First-principles data

- second intermediate in the aqueous cleavage of the Si-N bond of SiF3-N(SiH3)2 (a cluster model of silicon nitride) by HF with HCl, 3 further explicit waters, etchant at 1 mol/L, its parts already together, associative path; at this point: adduct: ωB97M-V/SMD//B3LYP-D4 bond order (Wiberg) of the Si–N linkage to the departing fragment 0.47, partial charge on the central Si from IAO population analysis 2.05 e, IAO-derived partial atomic charge on the N being displaced -1.11 e
- the first transition state in the aqueous cleavage of the Si-N bond of Si(OSiH3)(NH2)2-NHSiH3 (a cluster model of silicon oxynitride) by HF with H3O⁺, 3 further explicit waters, etchant at 1 mol/L, its parts already together, associative path; at this point: Si-F forms and H transfer: ωB97M-V/SMD//B3LYP-D4 bond order (Wiberg) of the Si–N linkage to the departing fragment 0.83, partial charge on the central Si from IAO population analysis 1.82 e, IAO-derived partial atomic charge on the N being displaced -1.19 e, Wiberg bond order (WBO) of the forming silicon–fluorine bond 0.14
- transition state of the second step of aqueous silicon–nitrogen bond cleavage by NH₃ in the silicon nitride model compound Si(NHSiH₃)₂F–NHSiH₃, 3 further explicit waters, etchant at 1 mol/L, associative path; at this point: H transfer: ωB97M-V/SMD//B3LYP-D4 bond order (Wiberg) of the Si–N linkage to the departing fragment 0.54, partial charge on the central Si from IAO population analysis 1.76 e, IAO-derived partial atomic charge on the N being displaced -1.09 e
- second transition state (TS2) for breaking the Si-N bond of the Si3N4 model cluster Si(NHSiH₃)₂(OH)-NHSiH₃ with H₂F₃⁻(aq), 3 further explicit waters, etchant at 1 mol/L, associative path; at this point: Si-N breaks: ωB97M-V/SMD//B3LYP-D4 bond order (Wiberg) of the Si–N linkage to the departing fragment 0.20, partial charge on the central Si from IAO population analysis 1.83 e, IAO-derived partial atomic charge on the N being displaced -0.97 e
- the first transition state in the aqueous cleavage of the Si-N bond of Si(NH2)2(OH)-N(SiH3)2 (a cluster model of silicon nitride) by OH⁻, 3 further explicit waters, etchant at 1 mol/L, associative path; at this point: Si-O forms: ωB97M-V/SMD//B3LYP-D4 bond order (Wiberg) of the Si–N linkage to the departing fragment 0.66, partial charge on the central Si from IAO population analysis 1.75 e, IAO-derived partial atomic charge on the N being displaced -1.33 e, Wiberg bond order (WBO) of the forming silicon–oxygen bond 0.18
- first TS along the Si-N cleavage path for attack of HF on the silicon nitride model cluster Si(NHSiH₃)(NH₂)₂-NHSiH₃ (solvent: water), 3 further explicit waters, etchant at 1 mol/L, associative path; at this point: Si-F forms: ωB97M-V/SMD//B3LYP-D4 bond order (Wiberg) of the Si–N linkage to the departing fragment 0.80, partial charge on the central Si from IAO population analysis 1.75 e, IAO-derived partial atomic charge on the N being displaced -1.18 e, Wiberg bond order (WBO) of the forming silicon–fluorine bond 0.16
- second intermediate in the aqueous cleavage of the Si-N bond of Si(NH2)3-NH2 (a cluster model of silicon nitride) by HF with HCl, 3 further explicit waters, etchant at 1 mol/L, its parts already together, associative path; at this point: adduct: ωB97M-V/SMD//B3LYP-D4 bond order (Wiberg) of the Si–N linkage to the departing fragment 0.47, partial charge on the central Si from IAO population analysis 1.78 e, IAO-derived partial atomic charge on the N being displaced -0.77 e, bond order (Wiberg) of the new Si–F linkage 0.55
- first TS in the aqueous-phase, HF-promoted hydrolysis of the Si-N bond of silicon nitride modeled as the cluster Si(NH₂)₃-NHSiH₃, 3 further explicit waters, etchant at 1 mol/L, associative path; at this point: Si-O forms: ωB97M-V/SMD//B3LYP-D4 bond order (Wiberg) of the Si–N linkage to the departing fragment 0.78, partial charge on the central Si from IAO population analysis 1.73 e, IAO-derived partial atomic charge on the N being displaced -1.21 e, Wiberg bond order (WBO) of the forming silicon–oxygen bond 0.20
- fourth transition state in the aqueous cleavage of the Si-N bond of Si(NHSiH3)(OSiH3)(OH)-NHSiH3 (a cluster model of silicon oxynitride) by acid hydrolysis with H3O⁺, 3 further explicit waters, etchant at 1 mol/L, associative path; at this point: Si-N breaks: ωB97M-V/SMD//B3LYP-D4 bond order (Wiberg) of the Si–N linkage to the departing fragment 0.15, partial charge on the central Si from IAO population analysis 1.88 e, IAO-derived partial atomic charge on the N being displaced -0.99 e
- first TS along the Si-N cleavage path for attack of HF on the silicon nitride model cluster Si(NH₂)F₂-NHSiH₃ (solvent: water), 3 further explicit waters, etchant at 1 mol/L, associative path; at this point: Si-F forms and 4 H transfers: ωB97M-V/SMD//B3LYP-D4 bond order (Wiberg) of the Si–N linkage to the departing fragment 0.81, partial charge on the central Si from IAO population analysis 1.94 e, IAO-derived partial atomic charge on the N being displaced -1.20 e, Wiberg bond order (WBO) of the forming silicon–fluorine bond 0.14
- the fourth transition state in the aqueous cleavage of the Si-N bond of Si(NH2)2(OH)-NHSiH3 (a cluster model of silicon nitride) by H2SO4, 3 further explicit waters, etchant at 1 mol/L, its parts already together, associative path; at this point: H transfer: ωB97M-V/SMD//B3LYP-D4 bond order (Wiberg) of the Si–N linkage to the departing fragment 0.62, partial charge on the central Si from IAO population analysis 1.80 e, IAO-derived partial atomic charge on the N being displaced -1.09 e
- the third transition state in the aqueous cleavage of the Si-N bond of Si(NH2)(OH)2-NHSiH3 (a cluster model of silicon nitride) by OH⁻, 3 further explicit waters, etchant at 1 mol/L, associative path; at this point: H transfer: ωB97M-V/SMD//B3LYP-D4 bond order (Wiberg) of the Si–N linkage to the departing fragment 0.70, partial charge on the central Si from IAO population analysis 1.80 e, IAO-derived partial atomic charge on the N being displaced -1.18 e
- first transition state in the aqueous cleavage of the Si-N bond of SiF3-NHSiH3 (a cluster model of silicon nitride) by F⁻, no further explicit waters, etchant at 1 mol/L, associative path; at this point: Si-F forms: ωB97M-V/SMD//B3LYP-D4 bond order (Wiberg) of the Si–N linkage to the departing fragment 0.87, partial charge on the central Si from IAO population analysis 2.06 e, IAO-derived partial atomic charge on the N being displaced -1.24 e, Wiberg bond order (WBO) of the forming silicon–fluorine bond 0.08
- first transition state in the aqueous cleavage of the Si-N bond of Si(OH)3-NH2 (a cluster model of silicon nitride) by water, no further explicit waters, etchant at 1 mol/L, associative path; at this point: Si-O forms and H transfer: ωB97M-V/SMD//B3LYP-D4 bond order (Wiberg) of the Si–N linkage to the departing fragment 0.52, partial charge on the central Si from IAO population analysis 1.90 e, IAO-derived partial atomic charge on the N being displaced -0.78 e, Wiberg bond order (WBO) of the forming silicon–oxygen bond 0.17
- second transition structure along the aqueous pathway for HF-facilitated Si–N scission by water in silicon nitride modeled as a Si(NH₂)₃-NHSiH₃ cluster, 3 further explicit waters, etchant at 1 mol/L, associative path; at this point: 2 H transfers: ωB97M-V/SMD//B3LYP-D4 bond order (Wiberg) of the Si–N linkage to the departing fragment 0.73, partial charge on the central Si from IAO population analysis 1.71 e, IAO-derived partial atomic charge on the N being displaced -1.19 e
- second transition state (TS2) for breaking the Si-N bond of the Si3N4 model cluster Si(NH₂)₂F-NHSiH₃ with HF₂⁻(aq), 2 further explicit waters, etchant at 1 mol/L, associative path; at this point: 2 H transfers: ωB97M-V/SMD//B3LYP-D4 bond order (Wiberg) of the Si–N linkage to the departing fragment 0.73, partial charge on the central Si from IAO population analysis 1.83 e, IAO-derived partial atomic charge on the N being displaced -1.19 e
- fifth transition state in the aqueous cleavage of the Si-N bond of SiH2(NH2)-NHSiH3 (a cluster model of hydrogen-rich nitride or polysilazane) by F⁻, 3 further explicit waters, etchant at 1 mol/L, associative path; at this point: Si-N breaks: ωB97M-V/SMD//B3LYP-D4 bond order (Wiberg) of the Si–N linkage to the departing fragment 0.21, partial charge on the central Si from IAO population analysis 1.37 e, IAO-derived partial atomic charge on the N being displaced -1.00 e
- first Si-N cleavage intermediate (silicon nitride cluster model SiF₃-N(SiH₃)₂, etchant HF, aqueous), 3 further explicit waters, etchant at 1 mol/L, associative path; at this point: adduct: ωB97M-V/SMD//B3LYP-D4 bond order (Wiberg) of the Si–N linkage to the departing fragment 0.74, partial charge on the central Si from IAO population analysis 1.99 e, IAO-derived partial atomic charge on the N being displaced -1.34 e
- first intermediate in the aqueous cleavage of the Si-N bond of Si(OSiH3)3-NHSiH3 (a cluster model of silicon oxynitride) by water (helped by H3PO4), 3 further explicit waters, etchant at 1 mol/L, associative path; at this point: adduct: ωB97M-V/SMD//B3LYP-D4 bond order (Wiberg) of the Si–N linkage to the departing fragment 0.44, partial charge on the central Si from IAO population analysis 1.86 e, IAO-derived partial atomic charge on the N being displaced -0.94 e
- sixth transition state in the aqueous cleavage of the Si-N bond of Si(NH2)2-NH in the ring Si(NH2)2NH(SiH2NH)2 (a cluster model of silicon nitride) by acid hydrolysis with H3O⁺, 3 further explicit waters, etchant at 1 mol/L, associative path; at this point: Si-N breaks: ωB97M-V/SMD//B3LYP-D4 bond order (Wiberg) of the Si–N linkage to the departing fragment 0.20, partial charge on the central Si from IAO population analysis 1.76 e, IAO-derived partial atomic charge on the N being displaced -0.98 e
- the first transition state in the aqueous cleavage of the Si-N bond of Si(OH)3-NHSi(OH)3 (a cluster model of silicon nitride) by HF with H3O⁺, 3 further explicit waters, etchant at 1 mol/L, its parts already together, associative path; at this point: Si-F forms and 2 H transfers: ωB97M-V/SMD//B3LYP-D4 bond order (Wiberg) of the Si–N linkage to the departing fragment 0.49, partial charge on the central Si from IAO population analysis 1.90 e, IAO-derived partial atomic charge on the N being displaced -0.97 e, Wiberg bond order (WBO) of the forming silicon–fluorine bond 0.20
- second intermediate in the aqueous cleavage of the Si-N bond of SiH2(NH2)-NHSiH3 (a cluster model of hydrogen-rich nitride or polysilazane) by water, 3 further explicit waters, in pure water, associative path; at this point: adduct: ωB97M-V/SMD//B3LYP-D4 bond order (Wiberg) of the Si–N linkage to the departing fragment 0.43, partial charge on the central Si from IAO population analysis 1.28 e, IAO-derived partial atomic charge on the N being displaced -0.95 e, bond order (Wiberg) of the new Si–O linkage 0.81
- fourth transition state in the aqueous cleavage of the Si-N bond of Si(NHSiH3)(NH2)2-NHSiH3 (a cluster model of silicon nitride) by water (helped by H3PO4), 3 further explicit waters, etchant at 1 mol/L, associative path; at this point: H transfer: ωB97M-V/SMD//B3LYP-D4 bond order (Wiberg) of the Si–N linkage to the departing fragment 0.62, partial charge on the central Si from IAO population analysis 1.74 e, IAO-derived partial atomic charge on the N being displaced -1.07 e
- second intermediate in the aqueous cleavage of the Si-N bond of Si(NH2)3-NHSiH3 (a cluster model of silicon nitride) by HO2⁻ (keeping its O-O bond), 3 further explicit waters, etchant at 1 mol/L, associative path; at this point: adduct: ωB97M-V/SMD//B3LYP-D4 bond order (Wiberg) of the Si–N linkage to the departing fragment 0.31, partial charge on the central Si from IAO population analysis 1.70 e, IAO-derived partial atomic charge on the N being displaced -0.98 e, bond order (Wiberg) of the new Si–O linkage 0.68